First-principles data

Compound & Space group & Functional & Magnetic moment [μB/atom] \\
\hline
O$_4$SnV & I4$_1$md, no. 109 & BEEF-vdW & 0.17 \\
CoFe$_5$ & P-1, no. 2 & HSE & 2.73 \\